Calculated properties

SrSbP [P4/nmm, No. 129], (001) in-plane biaxial strain of +0.8%
functional: r²SCAN
energy relative to the unstrained cell: 1.342 meV/atom
mean in-plane stress, positive in tension: 0.956 GPa

ScGaAl₂O₆ [R3, No. 146], +4.5% equibiaxial strain in (0001), other strain components zero
functional: GGA-PBEsol
energy relative to the unstrained cell: 58.82 meV/atom
mean in-plane stress, positive in tension: 19.74 GPa

GaAlNP [Cm], +0.8% biaxial strain in the (001) plane
functional: GGA-PBEsol
energy relative to the unstrained cell: 1.132 meV/atom
mean in-plane stress, positive in tension: 1.558 GPa

Ca₃Ag₃PAs₂ [P6̄, No. 174], (0001) in-plane biaxial strain of -1.2%
functional: r2SCAN+D3(BJ)-ATM
energy relative to the unstrained cell: 2.514 meV/atom
mean in-plane stress, positive in tension: -1.665 GPa

cubic LaAlO3 [Pm-3m], +1.12% shear strain between [001] and [110]
functional: PET-MAD-S 1.6 (machine-learned potential)
energy relative to the unstrained cell: 0.732 meV/atom
shear stress: 1.892 GPa

TiSiO4 [C2], +1.5% biaxial strain in the (001) plane
functional: PET-OMat-S (machine-learned potential)
energy relative to the unstrained cell: 4.609 meV/atom
mean in-plane stress, positive in tension: 2.395 GPa

MgZnO2 [P-3m1], +2.4% uniaxial strain along [11-20]
functional: optB86b-vdW+U
energy relative to the unstrained cell: 4.007 meV/atom
uniaxial stress, positive in tension: 5.994 GPa

In3GaAlSb5 [Cm], +0.5% uniaxial strain along [100]
functional: GGA-PBE
energy relative to the unstrained cell: 0.171 meV/atom
uniaxial stress, positive in tension: 0.341 GPa

spinel MnIn₂O₄, (001) in-plane biaxial strain of -1.5%
functional: PET-OMat-S (machine-learned potential)
energy relative to the unstrained cell: 2.783 meV/atom
mean in-plane stress, positive in tension: -2.263 GPa

indium arsenide (InAs), (110) in-plane biaxial strain of +3%
functional: SevenNet-l3i5 (machine-learned potential)
energy relative to the unstrained cell: 14.38 meV/atom
mean in-plane stress, positive in tension: 2.565 GPa

Ge4Te3S, sheet, +2.4% biaxial strain in its plane
functional: PET-OMat-S (machine-learned potential)
energy relative to the unstrained cell: 6.723 meV/atom
mean in-plane stress, positive in tension: 0.910 N/m

Sc2InN3 [C2/m], +1.5% shear strain between [010] and [100]
functional: GGA-PBEsol
energy relative to the unstrained cell: 1.170 meV/atom
shear stress: 2.138 GPa

Zr2VRu3Si3 [Amm2], +1% biaxial strain in the (001) plane
functional: SevenNet-0 (machine-learned potential)
energy relative to the unstrained cell: 1.801 meV/atom
mean in-plane stress, positive in tension: 1.864 GPa

TaMo₅ [P2/m, No. 10], +1.5% uniaxial strain parallel to [010]
functional: EAM (force field)
energy relative to the unstrained cell: 3.260 meV/atom
uniaxial stress, positive in tension: 4.386 GPa

ordered Si₀.₅Ge₀.₅ [Cm, No. 8], (010) in-plane biaxial strain of -3%
functional: Tersoff (force field)
energy relative to the unstrained cell: 23.98 meV/atom
mean in-plane stress, positive in tension: -6.281 GPa

ordered ZnS₀.₆Te₀.₄ [R3m, No. 160], -2% uniaxial strain parallel to [112̄0]
functional: Stillinger-Weber (force field)
energy relative to the unstrained cell: 3.886 meV/atom
uniaxial stress, positive in tension: -2.692 GPa

KTaO3 [Pm-3m], -1% biaxial strain in the (001) plane
functional: GGA-PBEsol
energy relative to the unstrained cell: 4.131 meV/atom
mean in-plane stress, positive in tension: -5.360 GPa

Ba₂PCl [R3̄m, No. 166], ε = +1.6% along [112̄0], all other strain components zero
functional: PET-OMat-S (machine-learned potential)
energy relative to the unstrained cell: 1.495 meV/atom
uniaxial stress, positive in tension: 0.813 GPa

zinc-blende BeSe [F-43m], +2% uniaxial strain along [110], other dimensions held
functional: GGA-PBEsol
energy relative to the unstrained cell: 3.121 meV/atom
uniaxial stress, positive in tension: 3.003 GPa

rocksalt tin monoselenide [Fm3̄m, No. 225], (001) in-plane biaxial strain of +1.6%
functional: GGA-PBEsol
energy relative to the unstrained cell: 5.700 meV/atom
mean in-plane stress, positive in tension: 2.266 GPa

NbW₂MoSe₈ [Pmm2, No. 25], (010) in-plane biaxial strain of -1.5%
functional: GFN1-xTB (tight binding)
energy relative to the unstrained cell: 4.353 meV/atom
mean in-plane stress, positive in tension: -2.579 GPa

zinc-blende GaAs [F-43m], -2% biaxial strain in the (001) plane
functional: r²SCAN
energy relative to the unstrained cell: 7.305 meV/atom
mean in-plane stress, positive in tension: -2.665 GPa

Ga₂S₂Te [I4₁md, No. 109], (001) in-plane biaxial strain of +2.4%
functional: GGA-PBEsol
energy relative to the unstrained cell: 5.085 meV/atom
mean in-plane stress, positive in tension: 1.424 GPa

ordered Ge₀.₂Si₀.₈ [R3m, No. 160], +2.25% [112̄0]/[11̄00] shear strain
functional: Tersoff (force field)
energy relative to the unstrained cell: 1.897 meV/atom
shear stress: 1.314 GPa